## HfAg in P4/nmm
LDA results
lowest optical-branch frequency at the BZ center (negative for an imaginary mode): 127.9 cm⁻¹

## PbAl2HfO6 in R32
MACE-MPA-0 (machine-learned potential) results
lowest optical-branch frequency at the BZ center (negative for an imaginary mode): -219.8 cm⁻¹